{"compound": "gas-phase dissociative electron attachment e⁻ + AlMeBr2 → AlBr2 + CH3⁻", "method": "CCSD(T)//ωB97X-D3(BJ)", "remark": "not checked against measurements", "minimum energy thermochemically required for the reaction at 0 K [eV]": 3.46}
{"compound": "gas-phase DEA channel ScCl3(PH3) + e⁻ → ScCl3⁻ + PH3", "method": "ωB97M-V//ωB97X-D3(BJ)", "remark": "not checked against measurements", "minimum energy thermochemically required for the reaction at 0 K [eV]": -1.06}
{"compound": "the gas-phase ion-pair formation e⁻ + GaH(PH3) → Ga(PH3)⁺ + H⁻ + e⁻", "method": "CCSD(T)//ωB97X-D3(BJ)", "remark": "not checked against measurements", "minimum energy thermochemically required for the reaction at 0 K [eV]": 7.45}
{"compound": "neutral loss of O2CH on electron ionization of gaseous Mg(O2CH)2 (products: Mg(O2CH)⁺ + O2CH + 2 e⁻)", "method": "B2GP-PLYP-D3(BJ)//ωB97X-D3(BJ)", "remark": "not checked against measurements", "minimum energy thermochemically required for the reaction at 0 K [eV]": 12.76}
{"compound": "gas-phase dissociative electron attachment e⁻ + GaHMe → GaH + CH3⁻", "method": "r2SCAN-D4//ωB97X-D3(BJ)", "remark": "not checked against measurements", "minimum energy thermochemically required for the reaction at 0 K [eV]": 1.64}
{"compound": "process SnOCl2(g) + e⁻ → SnOCl(g) + Cl⁺(g) + 2e⁻", "method": "B2GP-PLYP-D3(BJ)//ωB97X-D3(BJ)", "remark": "not checked against measurements", "minimum energy thermochemically required for the reaction at 0 K [eV]": 15.76}
{"compound": "gas-phase DEA pathway from SnH2(OH) to the fragment anion OH⁻ and its neutral counterpart SnH2", "method": "ωB97M-V//ωB97X-D3(BJ)", "remark": "not checked against measurements", "minimum energy thermochemically required for the reaction at 0 K [eV]": 1.02}
{"compound": "gas-phase ion-pair formation e⁻ + Pd(allyl)(NH2) → Pd(allyl)⁺ + NH2⁻ + e⁻", "method": "ωB97M-V//ωB97X-D3(BJ)", "remark": "not checked against measurements", "minimum energy thermochemically required for the reaction at 0 K [eV]": 8.39}